DFT results

Zn3BeO4 (space group I-42m, No. 121), at 5 GPa; HSE06 hybrid DFT; dilatation ΔV/V -2.866 %
AlIn6As6Sb (space group R3m, No. 160), at 4 GPa; r2SCAN meta-GGA; dilatation ΔV/V -5.958 %
Zn3CdSeTe3 (space group R3m, No. 160), at 4 GPa; r2SCAN meta-GGA; dilatation ΔV/V -6.597 %
Al3BN2P2 (space group P-4m2, No. 115), at 12 GPa; r2SCAN meta-GGA; dilatation ΔV/V -6.491 %
PbCoRuO6 (space group P312, No. 149), at 2 GPa; r2SCAN meta-GGA; dilatation ΔV/V -3.396 %
Mn2CoFe3 (space group P4/mmm, No. 123), at 5 GPa; DFT (PBEsol) (remark: doubtful); dilatation ΔV/V -2.140 %
CaSrO2 (space group P4/mmm, No. 123), at 6 GPa; r2SCAN meta-GGA; dilatation ΔV/V -5.034 %
BeO (space group P42/mnm), at 10 GPa; r2SCAN meta-GGA; dilatation ΔV/V -4.350 %
GaInNa2Se4 (space group I-4, No. 82), at 0.5 GPa; HSE06 hybrid DFT; dilatation ΔV/V -1.828 %
Al2GaN3 (space group I-4m2, No. 119), at 3 GPa; r2SCAN meta-GGA; dilatation ΔV/V -1.415 %
FeGe2 (space group I4/mcm), at 9 GPa; r2SCAN meta-GGA; dilatation ΔV/V -6.950 %
InZn3ScO6 (space group R3m, No. 160), at 8 GPa; r2SCAN meta-GGA; dilatation ΔV/V -4.591 %
RuNb2 (space group P-3m1, No. 164), at 6 GPa; r2SCAN meta-GGA; dilatation ΔV/V -2.467 %
AlInSc2N4 (space group P3m1, No. 156), at 12 GPa; r2SCAN meta-GGA; dilatation ΔV/V -10.98 %
Al2GaBN4 (space group I-4, No. 82), at 4 GPa; r2SCAN meta-GGA; dilatation ΔV/V -1.610 %
Ga5P4Sb (space group R3m, No. 160), at 1.5 GPa; r2SCAN meta-GGA; dilatation ΔV/V -1.838 %
InAl3N4 (space group P3m1), at 4 GPa; r2SCAN meta-GGA; dilatation ΔV/V -2.023 %
chalcopyrite AlCuTe2, at 0.5 GPa; DFT (PBEsol); dilatation ΔV/V -0.840 %
La4Mg3Ga (space group R-3m), at 2 GPa; r2SCAN meta-GGA; dilatation ΔV/V -4.784 %
TiSi2C3 (space group P3m1, No. 156), at 5 GPa; r2SCAN meta-GGA; dilatation ΔV/V -2.329 %
Zn4MgSSe4 (space group R3m, No. 160), at 3 GPa; r2SCAN meta-GGA; dilatation ΔV/V -4.217 %
AgInCl4 (space group I-4), at 3 GPa; r2SCAN meta-GGA; dilatation ΔV/V -17.01 %
InRh2Fe (space group P4/mmm, No. 123), at 6 GPa; r2SCAN meta-GGA; dilatation ΔV/V -2.967 %
B4N2PAs (space group P3m1, No. 156), at 3 GPa; r2SCAN meta-GGA; dilatation ΔV/V -1.425 %